Computed values

[binary-encounter-Bethe (BEB) theory on Hartree-Fock orbitals with an ωB97M-V threshold] gaseous YCl3(NMe3), name: trichloro(trimethylamine)yttrium (remark: not checked against measurements): Maxwellian-averaged ionization rate coefficient at an electron temperature of 2 eV = 3.6e-16 m³/s, Maxwellian-averaged ionization rate coefficient at an electron temperature of 3 eV = 3.6e-15 m³/s, Maxwellian-averaged ionization rate coefficient at an electron temperature of 5 eV = 2.7e-14 m³/s, Maxwellian-averaged ionization rate coefficient at an electron temperature of 10 eV = 1.5e-13 m³/s
[binary-encounter-Bethe (BEB) theory on G0W0 levels//ωB97X-D3(BJ)] gaseous Hf(NCO)2, name: bis(isocyanato)hafnium (remark: not checked against measurements): Maxwellian-averaged ionization rate coefficient at an electron temperature of 2 eV = 9.7e-16 m³/s, Maxwellian-averaged ionization rate coefficient at an electron temperature of 3 eV = 5.2e-15 m³/s, Maxwellian-averaged ionization rate coefficient at an electron temperature of 5 eV = 2.5e-14 m³/s, Maxwellian-averaged ionization rate coefficient at an electron temperature of 10 eV = 1.1e-13 m³/s
[binary-encounter-Bethe (BEB) theory on G0W0 levels//ωB97X-D3(BJ)] gaseous Co(CO)4, name: tetracarbonylcobalt (remark: not checked against measurements): Maxwellian-averaged ionization rate coefficient at an electron temperature of 2 eV = 4.1e-16 m³/s, Maxwellian-averaged ionization rate coefficient at an electron temperature of 3 eV = 2.6e-15 m³/s, Maxwellian-averaged ionization rate coefficient at an electron temperature of 5 eV = 1.6e-14 m³/s, Maxwellian-averaged ionization rate coefficient at an electron temperature of 10 eV = 8.7e-14 m³/s
[binary-encounter-Bethe (BEB) theory on Hartree-Fock orbitals with an ωB97M-V threshold] gaseous LaCl3(NMe3), name: trichloro(trimethylamine)lanthanum (remark: not checked against measurements): Maxwellian-averaged ionization rate coefficient at an electron temperature of 2 eV = 4.3e-16 m³/s, Maxwellian-averaged ionization rate coefficient at an electron temperature of 3 eV = 4.2e-15 m³/s, Maxwellian-averaged ionization rate coefficient at an electron temperature of 5 eV = 3e-14 m³/s, Maxwellian-averaged ionization rate coefficient at an electron temperature of 10 eV = 1.6e-13 m³/s
[binary-encounter-Bethe (BEB) theory on G0W0 levels//ωB97X-D3(BJ)] gaseous TeCl4, name: tellurium tetrachloride (remark: not checked against measurements): Maxwellian-averaged ionization rate coefficient at an electron temperature of 2 eV = 3.9e-16 m³/s, Maxwellian-averaged ionization rate coefficient at an electron temperature of 3 eV = 3.7e-15 m³/s, Maxwellian-averaged ionization rate coefficient at an electron temperature of 5 eV = 2.6e-14 m³/s, Maxwellian-averaged ionization rate coefficient at an electron temperature of 10 eV = 1.3e-13 m³/s
[binary-encounter-Bethe (BEB) theory on G0W0 levels//ωB97X-D3(BJ)] gaseous Sc(NMe2)2(OH), name: bis(dimethylamido)(hydroxo)scandium (remark: not checked against measurements): Maxwellian-averaged ionization rate coefficient at an electron temperature of 2 eV = 1e-15 m³/s, Maxwellian-averaged ionization rate coefficient at an electron temperature of 3 eV = 6.6e-15 m³/s, Maxwellian-averaged ionization rate coefficient at an electron temperature of 5 eV = 3.7e-14 m³/s, Maxwellian-averaged ionization rate coefficient at an electron temperature of 10 eV = 1.7e-13 m³/s
[binary-encounter-Bethe (BEB) theory on Hartree-Fock orbitals with an ωB97M-V threshold] gaseous SeH(OSiMe3), name: hydrido(trimethylsiloxo)selenium (remark: not checked against measurements): Maxwellian-averaged ionization rate coefficient at an electron temperature of 2 eV = 4.6e-16 m³/s, Maxwellian-averaged ionization rate coefficient at an electron temperature of 3 eV = 3.5e-15 m³/s, Maxwellian-averaged ionization rate coefficient at an electron temperature of 5 eV = 2.2e-14 m³/s, Maxwellian-averaged ionization rate coefficient at an electron temperature of 10 eV = 1.2e-13 m³/s
[binary-encounter-Bethe (BEB) theory on G0W0 levels//ωB97X-D3(BJ)] gaseous HfMe(OMe), name: methoxo(methyl)hafnium (remark: not checked against measurements): Maxwellian-averaged ionization rate coefficient at an electron temperature of 2 eV = 2.1e-15 m³/s, Maxwellian-averaged ionization rate coefficient at an electron temperature of 3 eV = 9e-15 m³/s, Maxwellian-averaged ionization rate coefficient at an electron temperature of 5 eV = 3.6e-14 m³/s, Maxwellian-averaged ionization rate coefficient at an electron temperature of 10 eV = 1.3e-13 m³/s
[binary-encounter-Bethe (BEB) theory on G0W0 levels//ωB97X-D3(BJ)] gaseous CBr2I2, name: dibromodiiodomethane (remark: not checked against measurements): Maxwellian-averaged ionization rate coefficient at an electron temperature of 2 eV = 1e-15 m³/s, Maxwellian-averaged ionization rate coefficient at an electron temperature of 3 eV = 7.4e-15 m³/s, Maxwellian-averaged ionization rate coefficient at an electron temperature of 5 eV = 4.2e-14 m³/s, Maxwellian-averaged ionization rate coefficient at an electron temperature of 10 eV = 1.9e-13 m³/s
[binary-encounter-Bethe (BEB) theory on Hartree-Fock orbitals with an ωB97M-V threshold] gaseous MoCl5(SMe), name: pentachloro(methanethiolato)molybdenum (remark: not checked against measurements; its ionization threshold is unsure; spin-contaminated): Maxwellian-averaged ionization rate coefficient at an electron temperature of 2 eV = 4e-16 m³/s, Maxwellian-averaged ionization rate coefficient at an electron temperature of 3 eV = 3.9e-15 m³/s, Maxwellian-averaged ionization rate coefficient at an electron temperature of 5 eV = 2.9e-14 m³/s, Maxwellian-averaged ionization rate coefficient at an electron temperature of 10 eV = 1.6e-13 m³/s
[binary-encounter-Bethe (BEB) theory on Hartree-Fock orbitals with an ωB97M-V threshold] gaseous V(NEtMe)2, name: bis(ethylmethylamido)vanadium (remark: not checked against measurements): Maxwellian-averaged ionization rate coefficient at an electron temperature of 2 eV = 1e-15 m³/s
[binary-encounter-Bethe (BEB) theory on G0W0 levels//ωB97X-D3(BJ)] gaseous Fe(iPr-amd), name: (N,N'-diisopropylacetamidinato)iron (remark: not checked against measurements; a ground state's spin is unsure): Maxwellian-averaged ionization rate coefficient at an electron temperature of 2 eV = 1.9e-15 m³/s, Maxwellian-averaged ionization rate coefficient at an electron temperature of 3 eV = 9.6e-15 m³/s, Maxwellian-averaged ionization rate coefficient at an electron temperature of 5 eV = 4.8e-14 m³/s, Maxwellian-averaged ionization rate coefficient at an electron temperature of 10 eV = 2.2e-13 m³/s
[binary-encounter-Bethe (BEB) theory on Hartree-Fock orbitals with an ωB97M-V threshold] gaseous Co(acac)(CO), name: (acetylacetonato)(carbonyl)cobalt (remark: not checked against measurements): Maxwellian-averaged ionization rate coefficient at an electron temperature of 2 eV = 4.1e-16 m³/s, Maxwellian-averaged ionization rate coefficient at an electron temperature of 3 eV = 3e-15 m³/s, Maxwellian-averaged ionization rate coefficient at an electron temperature of 5 eV = 1.9e-14 m³/s, Maxwellian-averaged ionization rate coefficient at an electron temperature of 10 eV = 1.1e-13 m³/s
[binary-encounter-Bethe (BEB) theory on G0W0 levels//ωB97X-D3(BJ)] gaseous Ta(OH), name: hydroxotantalum (remark: not checked against measurements): Maxwellian-averaged ionization rate coefficient at an electron temperature of 2 eV = 2.2e-15 m³/s, Maxwellian-averaged ionization rate coefficient at an electron temperature of 3 eV = 9.4e-15 m³/s, Maxwellian-averaged ionization rate coefficient at an electron temperature of 5 eV = 3.4e-14 m³/s, Maxwellian-averaged ionization rate coefficient at an electron temperature of 10 eV = 1.1e-13 m³/s
[binary-encounter-Bethe (BEB) theory on G0W0 levels//ωB97X-D3(BJ)] gaseous TaHF4, name: tetrafluorohydridotantalum (remark: not checked against measurements): Maxwellian-averaged ionization rate coefficient at an electron temperature of 2 eV = 3.2e-17 m³/s, Maxwellian-averaged ionization rate coefficient at an electron temperature of 3 eV = 4.9e-16 m³/s, Maxwellian-averaged ionization rate coefficient at an electron temperature of 5 eV = 5.2e-15 m³/s, Maxwellian-averaged ionization rate coefficient at an electron temperature of 10 eV = 3.9e-14 m³/s
[binary-encounter-Bethe (BEB) theory on G0W0 levels//ωB97X-D3(BJ)] gaseous BClI, name: chloroiodoboron (remark: not checked against measurements): Maxwellian-averaged ionization rate coefficient at an electron temperature of 2 eV = 4.6e-16 m³/s, Maxwellian-averaged ionization rate coefficient at an electron temperature of 3 eV = 3.3e-15 m³/s, Maxwellian-averaged ionization rate coefficient at an electron temperature of 5 eV = 1.9e-14 m³/s, Maxwellian-averaged ionization rate coefficient at an electron temperature of 10 eV = 8.8e-14 m³/s
[binary-encounter-Bethe (BEB) theory on G0W0 levels//ωB97X-D3(BJ)] gaseous ZnEt(vinyl), name: ethyl(vinyl)zinc (remark: not checked against measurements): Maxwellian-averaged ionization rate coefficient at an electron temperature of 2 eV = 4.3e-16 m³/s, Maxwellian-averaged ionization rate coefficient at an electron temperature of 3 eV = 3.3e-15 m³/s, Maxwellian-averaged ionization rate coefficient at an electron temperature of 5 eV = 2e-14 m³/s, Maxwellian-averaged ionization rate coefficient at an electron temperature of 10 eV = 1e-13 m³/s
[binary-encounter-Bethe (BEB) theory on G0W0 levels//ωB97X-D3(BJ)] gaseous PCl2(NHMe), name: dichloro(methylamino)phosphine (remark: not checked against measurements): Maxwellian-averaged ionization rate coefficient at an electron temperature of 2 eV = 3.8e-16 m³/s, Maxwellian-averaged ionization rate coefficient at an electron temperature of 3 eV = 3.3e-15 m³/s, Maxwellian-averaged ionization rate coefficient at an electron temperature of 5 eV = 2.2e-14 m³/s, Maxwellian-averaged ionization rate coefficient at an electron temperature of 10 eV = 1.1e-13 m³/s
[binary-encounter-Bethe (BEB) theory on G0W0 levels//ωB97X-D3(BJ)] gaseous AuMe(PF3), name: methyl(trifluorophosphine)gold (remark: not checked against measurements): Maxwellian-averaged ionization rate coefficient at an electron temperature of 2 eV = 3.5e-16 m³/s, Maxwellian-averaged ionization rate coefficient at an electron temperature of 3 eV = 2.9e-15 m³/s, Maxwellian-averaged ionization rate coefficient at an electron temperature of 5 eV = 1.9e-14 m³/s, Maxwellian-averaged ionization rate coefficient at an electron temperature of 10 eV = 9.9e-14 m³/s
[binary-encounter-Bethe (BEB) theory on G0W0 levels//ωB97X-D3(BJ)] gaseous MoCl(NH2), name: amidochloromolybdenum (remark: not checked against measurements): Maxwellian-averaged ionization rate coefficient at an electron temperature of 2 eV = 6.8e-16 m³/s, Maxwellian-averaged ionization rate coefficient at an electron temperature of 3 eV = 4.5e-15 m³/s, Maxwellian-averaged ionization rate coefficient at an electron temperature of 5 eV = 2.4e-14 m³/s, Maxwellian-averaged ionization rate coefficient at an electron temperature of 10 eV = 1.1e-13 m³/s
[binary-encounter-Bethe (BEB) theory on G0W0 levels//ωB97X-D3(BJ)] gaseous InMe2(OSiH3), name: dimethyl(siloxo)indium (remark: not checked against measurements): Maxwellian-averaged ionization rate coefficient at an electron temperature of 2 eV = 3.7e-16 m³/s, Maxwellian-averaged ionization rate coefficient at an electron temperature of 3 eV = 3.2e-15 m³/s, Maxwellian-averaged ionization rate coefficient at an electron temperature of 5 eV = 2.2e-14 m³/s, Maxwellian-averaged ionization rate coefficient at an electron temperature of 10 eV = 1.2e-13 m³/s
[binary-encounter-Bethe (BEB) theory on G0W0 levels//ωB97X-D3(BJ)] gaseous IrH3, name: iridium trihydride (remark: not checked against measurements): Maxwellian-averaged ionization rate coefficient at an electron temperature of 2 eV = 5.3e-16 m³/s, Maxwellian-averaged ionization rate coefficient at an electron temperature of 3 eV = 3.5e-15 m³/s, Maxwellian-averaged ionization rate coefficient at an electron temperature of 5 eV = 1.9e-14 m³/s, Maxwellian-averaged ionization rate coefficient at an electron temperature of 10 eV = 8e-14 m³/s
[binary-encounter-Bethe (BEB) theory on G0W0 levels//ωB97X-D3(BJ)] gaseous Hf(NH2)2, name: diamidohafnium (remark: not checked against measurements; the spin-orbit correction may lower a closed shell slightly too much): Maxwellian-averaged ionization rate coefficient at an electron temperature of 2 eV = 2.3e-15 m³/s, Maxwellian-averaged ionization rate coefficient at an electron temperature of 3 eV = 9.7e-15 m³/s, Maxwellian-averaged ionization rate coefficient at an electron temperature of 5 eV = 3.6e-14 m³/s, Maxwellian-averaged ionization rate coefficient at an electron temperature of 10 eV = 1.2e-13 m³/s
[binary-encounter-Bethe (BEB) theory on G0W0 levels//ωB97X-D3(BJ)] gaseous CrCp, name: (cyclopentadienyl)chromium (remark: not checked against measurements): Maxwellian-averaged ionization rate coefficient at an electron temperature of 2 eV = 1.6e-15 m³/s, Maxwellian-averaged ionization rate coefficient at an electron temperature of 3 eV = 7.9e-15 m³/s, Maxwellian-averaged ionization rate coefficient at an electron temperature of 5 eV = 3.6e-14 m³/s, Maxwellian-averaged ionization rate coefficient at an electron temperature of 10 eV = 1.5e-13 m³/s